Computed values

Calculations on the (W(Hf)–Vac(Hf)) defect complex in polar orthorhombic HfO2 (Pca2_1) (at the global minimum of its migration energy profile) with HSE06 (remark: a rival form or path lies close; not checked against measurements) yield an algebraically smallest eigenvalue of Pij, the elastic dipole tensor, in the -2 charge state with EF at the valence-band edge (positive if the crystal expands) of 5.5 eV, an elastic dipole P_mid (intermediate eigenvalue, positive for outward expansion of the crystal), charge -2, EF = VBM of 9.7 eV and an elastic dipole tensor, max. principal value (q = -2, EF at VBM, > 0 for expansion) of 13.5 eV.

Calculations on a Zn(Ti) center in C54 TiSi2 with r2SCAN (remark: not checked against measurements) yield a minimum principal component of the elastic dipole tensor (positive = expansive) of -1.8 eV, an intermediate eigenvalue of the elastic dipole tensor (positive for lattice expansion) of 3.1 eV and a largest principal value of the elastic dipole tensor (positive for lattice expansion) of 4.5 eV.

With DD-r²SCAN, we obtain for the (C(O)–Ti(Ga)) defect complex in beta-Ga2O3 (C2/m) (lowest formation energy configuration for each q) (remark: not checked against measurements) an algebraically smallest eigenvalue of Pij, the elastic dipole tensor, in the +1 charge state with EF at the valence-band edge (positive if the crystal expands) of -3.4 eV, an elastic dipole P_mid (intermediate eigenvalue, positive for outward expansion of the crystal), charge +1, EF = VBM of 9.4 eV and an elastic dipole tensor, max. principal value (q = +1, EF at VBM, > 0 for expansion) of 12.6 eV.

Calculations on a vacancy of Hf next to a vacancy of O in HfSiO4 (I41/amd) (in its lowest form at each charge) with DD-r²SCAN (remark: the supercell may bias an open shell's anisotropy; not checked against measurements) yield an algebraically smallest eigenvalue of Pij, the elastic dipole tensor, in the -3 charge state with EF at the valence-band edge (positive if the crystal expands) of 8.1 eV, an elastic dipole P_mid (intermediate eigenvalue, positive for outward expansion of the crystal), charge -3, EF = VBM of 11.7 eV and an elastic dipole tensor, max. principal value (q = -3, EF at VBM, > 0 for expansion) of 20.8 eV.

Calculations on an In(i) center in rock-salt MgO (at the global minimum of its migration energy profile) with HSE06 (remark: a rival form or path lies close; not checked against measurements) yield an algebraically smallest eigenvalue of Pij, the elastic dipole tensor, in the +1 charge state with EF at the valence-band edge (positive if the crystal expands) of 36.6 eV, an elastic dipole P_mid (intermediate eigenvalue, positive for outward expansion of the crystal), charge +1, EF = VBM of 36.6 eV and an elastic dipole tensor, max. principal value (q = +1, EF at VBM, > 0 for expansion) of 45.6 eV.

Calculations on a substitutional vanadium impurity at the Ta site in WC-type TaN with RPBE (remark: not checked against measurements) yield a minimum principal component of the elastic dipole tensor (positive = expansive) of -9.9 eV, an intermediate eigenvalue of the elastic dipole tensor (positive for lattice expansion) of -6.7 eV and a largest principal value of the elastic dipole tensor (positive for lattice expansion) of -6.7 eV.

With HSE06, we obtain for a vacancy of O next to a vacancy of O in cubic Y2O3 (Ia-3) (in its lowest form at each charge) (remark: not checked against measurements) an algebraically smallest eigenvalue of Pij, the elastic dipole tensor, in the 0 charge state (positive if the crystal expands) of 1.1 eV, a middle principal value of the elastic dipole tensor Pij at q = 0 (positive = expands the crystal) of 2.2 eV and a largest eigenvalue of the defect force-dipole tensor at charge 0 (positive when the defect expands the lattice) of 2.6 eV.

With DD-r²SCAN, we obtain for a Ga(Hf) center in ordered Hf0.5Zr0.5O2 (Pc) (ordered alloy, lowest-energy configuration for each charge state) (remark: not checked against measurements) an algebraically smallest eigenvalue of Pij, the elastic dipole tensor, in the -1 charge state with EF at the valence-band edge (positive if the crystal expands) of -3.6 eV, an elastic dipole P_mid (intermediate eigenvalue, positive for outward expansion of the crystal), charge -1, EF = VBM of -2.5 eV and an elastic dipole tensor, max. principal value (q = -1, EF at VBM, > 0 for expansion) of 4.2 eV.

Calculations on interstitial Co in InGaZnO4 (P2/m) (with its cations ordered, in the lowest form on its migration path) with HSE06 (remark: a rival form or path lies close; the supercell may bias an open shell's anisotropy; not checked against measurements) yield an algebraically smallest eigenvalue of Pij, the elastic dipole tensor, in the +2 charge state with EF at the valence-band edge (positive if the crystal expands) of 7.9 eV, an elastic dipole P_mid (intermediate eigenvalue, positive for outward expansion of the crystal), charge +2, EF = VBM of 14.7 eV and an elastic dipole tensor, max. principal value (q = +2, EF at VBM, > 0 for expansion) of 32.6 eV.

With HSE06, we obtain for a Re(Si) center in low quartz (SiO2) (lowest formation energy configuration for each q) (remark: the supercell may bias an open shell's anisotropy; not checked against measurements) an algebraically smallest eigenvalue of Pij, the elastic dipole tensor, in the 0 charge state (positive if the crystal expands) of -1.5 eV, a middle principal value of the elastic dipole tensor Pij at q = 0 (positive = expands the crystal) of 3.5 eV and a largest eigenvalue of the defect force-dipole tensor at charge 0 (positive when the defect expands the lattice) of 6.8 eV.

With HSE06, we obtain for Sn on Si's site next to interstitial C in diamond cubic Si (Fd-3m) (in its lowest form at each charge) an algebraically smallest eigenvalue of Pij, the elastic dipole tensor, in the +1 charge state with EF at the valence-band edge (positive if the crystal expands) of 1.2 eV, an elastic dipole P_mid (intermediate eigenvalue, positive for outward expansion of the crystal), charge +1, EF = VBM of 13.7 eV and an elastic dipole tensor, max. principal value (q = +1, EF at VBM, > 0 for expansion) of 22.5 eV.

With DD-r²SCAN, we obtain for the (P(N)–N(i)) defect complex in α-GaN (lowest formation energy configuration for each q) (remark: not checked against measurements) an algebraically smallest eigenvalue of Pij, the elastic dipole tensor, in the -1 charge state with EF at the valence-band edge (positive if the crystal expands) of 27.8 eV, an elastic dipole P_mid (intermediate eigenvalue, positive for outward expansion of the crystal), charge -1, EF = VBM of 28.7 eV and an elastic dipole tensor, max. principal value (q = -1, EF at VBM, > 0 for expansion) of 31.1 eV.